crystal, system, functional, remark, activation energy from the adsorbed state [eV], ΔE‡ measured from the infinitely separated reactants [eV], reverse reaction barrier relative to the adsorbed product state [eV], "overall activation energy, largest rise from any state to a later one, with desorption included [eV]"
α-cristobalite SiO2(101) with 4.9 single silanols per nm², "reaction O-SiCl3* + H → O-SiCl2* + HCl (ligand's removal by a hydrogen atom; following O-H* + SiCl4 → O-SiCl3* + HCl; the grafted Si is bonded to one O of the surface), 1.63 nm² cell", rev-vdW-DF2//r²SCAN+rVV10, not checked against measurements, 0.40, 0.31, 0.54, 0.40